Calculated properties

Crystal, Space group, Theory, Remark, Energy of mixing from SrPdAuSi2 and SrPdAuGe2 in the I-4m2 structure [meV/atom]
Sr2Pd2Au2Si3Ge, "C2, No. 5", vdW-DF, doubtful: it includes the strain energy of another functional's geometry, -1.698